Computed values

| Compound | Space group | Method | Result | measured |
|---|---|---|---|---|
| tetragonal CeGa6 | #125 | PBE | density 6.64 g/cm³; energy above competing phases -9 meV/atom; cohesive energy 3.20 eV/atom; states at Fermi level 0.89 per eV per atom | density = 6.59 g/cm³ (PuGa6 type, X-ray density, X-ray diffraction) |
| cristobalite-type BPO4 | I-4 | r²SCAN | density 2.79 g/cm³; energy above competing phases -185 meV/atom; cohesive energy 5.97 eV/atom | density = 2.81 g/cm³ |
| KVO3 | Pbcm | r²SCAN | density 2.93 g/cm³; energy above competing phases -19 meV/atom; cohesive energy 5.35 eV/atom | density = 2.848 g/cm³ (orthorhombic, calculated from measured cell, X-ray density) |
| trigonal Li5In4 | #164 | r²SCAN | density 4.72 g/cm³; energy above competing phases -9 meV/atom; cohesive energy 2.32 eV/atom; states at Fermi level 0.15 per eV per atom | - |